| Compound | Symmetry | System | Method | Result |
|---|---|---|---|---|
| Ca₄AlBi | P4mm | yttrium atom occupying a calcium lattice site (5-fold site), 1 in 16 | PBE | lattice constant a 4.807 Å; lattice constant c 8.518 Å; mean distance from the doped site to its 5 nearest neighbours 3.371 Å; change in volume per atom -1.691 % |
| Mo₄S₃Se₄Te | Pm | - | r2SCAN+D3(BJ) | lattice constant a 5.669 Å; lattice constant b 3.279 Å; lattice constant c 12.93 Å |
| In₄AlP₃As₂ | Cm | - | PBEsol | lattice constant a 21.53 Å; lattice constant b 4.156 Å; lattice constant c 5.865 Å; density 4.795 g/cm³; mean distance to the nearest neighbour 2.491 Å; β of the conventional cell 105.8 ° |
| Fe₃AlH | Pm3̄m | cadmium atom occupying an aluminum lattice site, 14.3% Cd | PBEsol | lattice constant a 3.668 Å; mean distance from the doped site to its 12 nearest neighbours 2.644 Å; change in volume per atom 1.595 % |